We ran r2SCAN+rVV10 with HSE06 band edges on rhombohedral Cr₂O₃ (0001) with a rhombohedral Fe₂O₃ (0001) overlayer and found that its VBO (Fe₂O₃ relative to Cr₂O₃) is -0.362 eV and its CBO (Fe₂O₃ relative to Cr₂O₃) is -1.46 eV.